Compound & Symmetry & System & Method & Remark & Result \\
\hline
4H-SiC & - & complex formed by a scandium-for-silicon substitution and the oxygen interstitial (Sc(Si)–O(i)), 4H polytype, charge -3, Cs symmetry, atom: the defect's O, with 3 Si and 1 Sc as neighbours & r²SCAN & - & on-site IFC along the stiffest principal axis (rest of the lattice fixed) 26.5 eV/Å²; on-site IFC (intermediate axis, other atoms fixed) 23.8 eV/Å²; minimum principal value of the onsite force-constant tensor Φ_ii (all other atoms clamped) 22.1 eV/Å² \\
GaMe3 adsorbed on β-Si3N4(0001) with 6.0 Cl and 6.0 NH per nm² & - & molecular adsorbate, areal density 0.67 nm⁻² & rev-vdW-DF2//r²SCAN+rVV10 & not checked against measurements; at best metastable, as a reacted form is lower in r2SCAN+rVV10 & E_ads (negative for stable adsorption) -0.33 eV \\
wurtzite GaN & P63mc & Mn on Ga's site next to a vacancy of N, charge -1, spin 2, about C1 symmetry, nucleus: Ga with 3 N at 1.96 to 2.00 Å, 2.82 Å from the atom with the most spin & DD-PBE0 on HSE06 geometries & may be spin-contaminated & integrated spin magnetization in the atom's Voronoi volume -0.044 electrons \\
amorphous indium gallium zinc oxide with an atomic ratio of In:Ga:Zn = 3:2:1 & - & O atom (bonded to 1 In, 1 Ga and 2 Zn; 3.33 Å from the defect) at an O vacancy with one H 6.8 Å away (charge +1; as H on metal; the missing O was bonded to 2 In, 1 Ga and 1 Zn; the metals nearest to the vacant site are Zn at 1.9 Å, In at 1.9 Å, Ga at 2.3 Å, In at 2.5 Å and In at 3.4 Å) & HSE06 on r²SCAN geometries & such values missed their lab check; a learned potential made the glass; includes a lasting rearrangement of the glass & NQCC C_Q for ¹⁷O 2.10 MHz \\
a-Ga-Zn-O (cation ratio Ga:Zn = 5:1) & - & O atom (bonded to 3 Ga; 2.73 Å from the defect) at an O vacancy holding one H (charge +1; as H on metal; the missing O was bonded to 3 Ga; nearest metals Ga at 1.6 Å, Ga at 1.9 Å, Ga at 3.0 Å, Ga at 3.2 Å and Ga at 3.6 Å) & r²SCAN & not checked against measurements; a learned potential made the glass; includes a lasting rearrangement of the glass; without the cell's charged background, about 0.2 eV higher per unit of positive charge; with the core hole its sign may differ & initial-state O 1s binding energy relative to the average for oxygen in the defect-free film 0.72 eV; ΔE_B(O 1s, initial state) with respect to the same site in the defect-free cell 0.17 eV \\
cubic AlAs & #216 & Mn_Al at the Al core of the 30° Shockley partial dislocation, Burgers vector 1/6⟨112⟩, line along ⟨110⟩, glide plane (111), core structure: glide set, with its core atoms paired along the line, one defect per 16.1 Å of line & r²SCAN & - & d_NN(Mn), bulk, q = -1 2.51 Å; Lowdin charge of Mn, bulk defect in charge state -1 1.09 e; Hirshfeld magnetic moment of Mn in the bulk in charge state -1 4.40 μB \\
transition state in the aqueous oxidation of the Ge-H bond of GeH2(SiH3)-H (a cluster model of SiGe) by H2SO5 & - & 3 further explicit waters, etchant at 1 mol/L, its parts already together, one-step oxidation; at this point: Ge-O forms, H-O forms, Ge-H breaks, O-O breaks and H transfer & B3LYP-D4/C-PCM & - & Ge–H(leaving group) distance 1.631 Å; imaginary frequency magnitude 787 cm⁻¹; bond-forming Ge–O distance 3.014 Å; ∠(forming bond, bond to LG) 8 deg \\
alpha-Al2O3 & - & complex formed by a carbon-for-aluminum substitution and a carbon-for-oxygen substitution (C(Al)–C(O)), charge 0, spin 1/2, about C1 symmetry, nucleus: O with 4 Al at 1.83 to 2.00 Å, 2.6 Å from the atom with the most spin & HSE & - & local p-channel spin population (PAW-sphere projection) 0.043 electrons \\
tetragonal Ta & #136 & iridium interstitial (Ir(i)) & r²SCAN & - & Bader charge on Ir -2.10 e; local magnetic moment on Ir 0 μB; relaxation volume 20.1 Å3; nearest Ir–Ta separation 2.35 Å \\
otherwise adsorbate-free Si(001)(2×1) & - & band of the rock of SiH2 bonded to Ge and Si (mixed with the motion of the slab's own bonds; one mode per cell) at the reacting site before the step SiH2* → SiH* + H* (bridging neighbouring atoms of two dimers in one row (Si and Ge)), simulation cell of 2.4 nm² & r²SCAN+rVV10 & not checked against measurements & IR band intensity per simulation cell (electric field along the surface normal) 0.5 km/mol \\
NbB2 & P6/mmm & Mn migration by the interstitial mechanism & optB86b-vdW on r²SCAN geometries & not checked against measurements & activation energy for migration in the [100] direction 1.59 eV; E_m in the (001) plane 1.62 eV; 3D migration barrier 2.50 eV; formation energy of the highest transition state for Mn migration, referenced to bulk Mn 7.14 eV; energy cost of the true interstitial over the most stable form, where it replaces a host atom on its site 1.56 eV; migration barrier for purely interstitial diffusion, without occupying a host lattice site 0.07 eV \\
surface reaction HCHO_ads → HCO_ads + H_ads on Ru(0001) with 2.9 × 10¹⁴ cm⁻² of preadsorbed PF3 & - & A = 1.02 nm² & rev-vdW-DF2 & - & d(C–H) at the transition state for the bond being cleaved 1.51 Å; ν‡ (magnitude of the imaginary frequency, fixed slab) 681 cm⁻¹; net atomic Bader charges summed over the adsorbate in the transition state -0.53 e; zero-point energy correction to the forward activation energy -0.15 eV \\
bare monoclinic ZrO2(001) & - & ordered monolayer of the alcohol C8H18O (R-OH → RO* + H*, R = octyl, H* on a surface anion), 3.73 molecules per nm², 1 per cell & optB88-vdW on rev-vdW-DF2 geometries & this kind of calculation missed its lab check; such changes were mostly too negative; the surface may rebuild to a lower form & ΔΦ (vacuum level shift, no band bending) -1.17 eV \\
alpha-CaF2 & - & complex formed by an indium-for-calcium substitution and a calcium vacancy (In(Ca)–V(Ca)), in the lowest-energy configuration along its migration path & HSE & not checked against measurements & ΔV_rel (q = -1, E_F = E_V) 5.8 Å3; relaxation volume for q = -1, E_F at the CBM -6.3 Å3 \\
amorphous indium gallium zinc oxide with an atomic ratio of In:Ga:Zn = 4:1:1 & - & Zn atom (bonded to 4 O; 2.43 Å from the defect) at interstitial H (charge -1; as a hydroxyl; nearest metals Zn at 2.4 Å, In at 2.6 Å, In at 2.7 Å, In at 3.0 Å and In at 3.3 Å) & HSE06 on r²SCAN geometries & such values missed their lab check; a learned potential made the glass; metals trap two of the electrons, and in HSE06 such forms are almost never as stable as charge +1; includes a lasting rearrangement of the glass & nuclear quadrupole coupling constant C_Q of ⁶⁷Zn 24.2 MHz \\
dissociation of SiH2Cl2* into SiH2Cl* and Cl* on the Si-terminated (112) surface of tetragonal WSi2 precovered with 8.0 Cl atoms/nm² & - & A = 1.24 nm² & r²SCAN+rVV10//rev-vdW-DF2 & the same calculation in rev-vdW-DF2 missed its lab check on clean surfaces' barriers; the surface itself rearranges; the layer rearranges into a lower form than its reference; the layer has a lower arrangement that the search missed; the barrier may be too high, as the path starts above the reactants' lowest state; counts from the reactant's rearranged layer; the top may be too high, as its layer is in a higher form than the reactant's; may include a further rebuilding of the surface & activation barrier relative to the adsorbed reactant 2.41 eV \\
amorphous Al2O3 sandwiched between Mo(110) electrodes with 6.2 additional O atoms/nm² & - & O atom (bonded to 4 Al at 1.84 to 2.08 Å; 2.5 Å from the defect's centre; 4.4 Å into the amorphous Al2O3 from the electrode's outer plane) at an O vacancy (3.7 Å into the amorphous Al2O3 from the electrode's outer plane) in a stack & PBEsol ΔSCF on r²SCAN geometries & atoms' shifts narrowly missed their lab check; one small model of the interface; the stack has a lower, rebuilt form & O 1s core-level shift (CLS) referenced to the same atom in the defect-free cell 0.01 eV; initial-state contribution to the O 1s core-level shift relative to the same atom without the defect 0.29 eV; final-state contribution to the O 1s core-level shift relative to the same atom without the defect -0.28 eV \\
reaction Al(CH3CH(CH2)CH3)3Cl* → Al(CH3CH(CH2)CH3)2Cl* + CH3CH(CH2)CH3* on Al/Cu-terminated θ-CuAl2(101) & - & - & rev-vdW-DF2 & this method puts whole depositions too far uphill & reaction energy at infinite separation of the adsorbed species -0.85 eV \\
As replacing In near the interface of HfO2 on In-terminated InAs(001) & - & at a depth of 0.9 Å in InAs from interface 2 with HfO2, bottom InAs(001) face with cation termination, site with bonds to 2 As and 2 O & TASK & one site in one model; a metastable level in HSE06; the same calculation in HSE06 missed its lab check & +1/0 CTL relative to the InAs VBM 0.34 eV \\
2-atom Co cluster on bare hexagonal La2O3(0001) & - & minimum-energy configuration found, non-reacted with the surface & GGA-PBEsol & the same calculation in r2SCAN+rVV10 missed its lab check & E_b = [n E_adatom/slab − E_cluster/slab − (n − 1) E_slab]/n 1.33 eV; ΔE for detaching one adatom to infinite separation on the surface 2.66 eV; energy per metal atom referenced to the bulk phase of the metal 2.76 eV; binding energy per atom relative to free atoms (positive = bound) 3.06 eV \\
hydroxylated monoclinic HfO2(001), with 7.6 bridging OH per nm² & - & surface O atom (bonded to H and Hf, and to Hf of the adsorbate; 0.8 Å above the adsorbate-free surface's top heavy atom) beside the adsorbed product of the step O-H* + (O)2Hf(NEtMe)2* → (O)3Hf(NEtMe)* + HNEtMe (earlier: Hf(NEtMe)4 binds at O-H and loses NEtMe as HNEtMe, then the grafted group loses NEtMe as HNEtMe to another O-H), coverage 0.95 per nm² & r²SCAN ΔSCF on r²SCAN+rVV10 geometries & its lab check passed, but had no case like this; the product may have lower forms & E_B(O 1s) (adsorbate-free surface E_vac = 0, calibrated to one experimental line) 537.04 eV; O 1s chemical shift referenced to the substrate's own O 1s line 1.74 eV; initial-state term of ΔE_B(O 1s) relative to the substrate line 0.61 eV; relaxation contribution to the O 1s chemical shift with respect to the substrate peak 1.13 eV \\
cubic Ir & #225 & cleavage along a (111) plane doped with Zn at Ir sites, 3.91 Zn atoms/nm² (1 per 4 primitive surface cells), charge-neutral supercell, cleaved between atomic layers 2.22 Å apart & r²SCAN & not checked against measurements & change in rigid work of separation per Zn atom relative to the pure crystal -0.17 eV; critical cleavage stress σ_c for rigid separation 40.1 GPa; relative change in maximum cleavage stress compared with the pristine crystal -5.6 % \\
amorphous In-Ga-Zn oxide (In:Ga:Zn = 1:3:6) & - & O atom (bonded to 1 In, 1 Ga and 2 Zn; 3.04 Å from the defect) at an O vacancy holding two H (charge 0; as two H on metals; the missing O was bonded to 1 Ga and 3 Zn; nearest metals Ga at 1.6 Å, Zn at 2.1 Å, Zn at 2.2 Å, Zn at 2.7 Å and Zn at 3.4 Å) & r²SCAN & such values missed their lab check; a learned potential made the glass; the sign means little, as η is near 1 & NQCC C_Q for ¹⁷O 2.62 MHz; electric-field-gradient (EFG) asymmetry η 0.98 \\
reaction AlH(iPr-amd)* → Al(iPr-amd)* + H* on Al/Cu-terminated η2-CuAl(001) (axes b < c < a) & - & iPr-amd: N,N'-diisopropylacetamidinate & optB88-vdW//rev-vdW-DF2 & the same calculation in rev-vdW-DF2 missed its lab check; the barrier may be far too high, as the path may not begin at the reactant's lowest pose & activation barrier relative to the adsorbed reactant 1.08 eV \\
reaction Hf(CH3)2Cp2* + H* → Hf(CH3)Cp2* + CH4* on Si-terminated HfSi(210) (axes b < c < a) & - & - & r²SCAN+rVV10//rev-vdW-DF2 & the same calculation in rev-vdW-DF2 missed its lab check; the saddle is only one stage's, and another may be higher; DFT didn't follow the whole path & activation energy E_a (reference: reactants adsorbed separately) 1.59 eV \\
cubic TiSrO3 & - & rhodium-for-titanium substitution (Rh(Ti)), under the most favourable growth conditions for the dopant, Δμ_Rh = -0.58 eV and Δμ_Ti = -8.49 eV relative to the elemental phases & r²SCAN with HSE06 band edges & a lower state may be missing; not checked against measurements & formation energy (charge +3, Fermi level at VBM) -1.88 eV \\
adsorbate-free In2O3(111) in the bixbyite structure & - & C atom (bonded to H, N and C; one of 2 alike) of intact adsorbed pyridine, θ = 0.56 nm⁻² & r²SCAN ΔSCF on r²SCAN+rVV10 geometries & not checked against measurements & initial-state part of the C 1s shift (relative to C bonded to H, N and C in gaseous pyridine) 1.47 eV \\
Ru(C2H4)F4* → RuF4* + C2H4* on Al/Ru-terminated RuAl(110) & - & - & optB88-vdW//rev-vdW-DF2 & this method puts whole depositions too far uphill & reaction energy at infinite separation of the adsorbed species -0.41 eV \\
amorphous InGaZnO4 with a surface OH density of 6.9 nm⁻² & - & O atom (in C5H8InO3; bonded to C and In; one of 2 alike) of the adsorbed product of the step O-In(acac)2* + H2O → O-In(OH)(acac)* + Hacac (earlier: In(acac)3 binds at O-H and loses acac as Hacac), θ = 0.86 nm⁻² & r²SCAN+rVV10 & one small patch, and a learned potential made the glass; the surface is metastable, as it has a lower form; the product may have lower forms & Δz above the uppermost heavy atom of the adsorbate-free surface 0.5 Å \\
cubic AlOs & #221 & vacancy-mediated silver diffusion, on the Al sublattice, in a pair with one Al vacancy & PBEsol on r²SCAN geometries & not checked against measurements; an upper bound; activation energies built on it missed their lab check & 3D migration barrier 3.22 eV; highest saddle-point energy for solute jumps, relative to the most stable solute–vacancy pair 0.93 eV \\
step NH3* → NH2* + H* on hfac-precovered Rh(111) (1.3 hfac/nm²) & - & 1.57 nm² cell, hfac: hexafluoroacetylacetonate & harmonic transition-state theory on r²SCAN+rVV10//rev-vdW-DF2 & the same calculation in rev-vdW-DF2 missed its lab check on clean surfaces' barriers; the slab's lower magnetic state isn't used & decadic logarithm of the forward rate coefficient in s⁻¹ at 200 °C -4.1; decadic logarithm of the forward rate coefficient in s⁻¹ at 300 °C -1.1; decadic logarithm of the forward rate coefficient in s⁻¹ at 400 °C 1.0; log10(k_rev/s⁻¹) at 300 °C, per site at unit coverages 1.3 \\
a single Zr adatom at an A step (with a square microfacet) of Os(0001) & - & - & RPBE & the same calculation in r2SCAN+rVV10 missed its lab check on barriers & upper-terrace diffusion barrier (hopping) 0.367 eV; diffusion barrier for hopping along the lower step edge 0.692 eV; step-descent barrier by hopping, from the upper step edge 0.647 eV; saddle-point energy for hopping down the step relative to the terrace-diffusion saddle point 0.623 eV; push-out barrier for step descent, from the upper edge 0.924 eV; Ehrlich–Schwoebel barrier for exchange (step-descent saddle energy minus terrace saddle energy) 0.901 eV \\